With HSE06, we obtain for Al5B2P2As5 in R3m (+2% biaxial strain in the (0001) plane) a theoretical bandgap of 1.01 eV.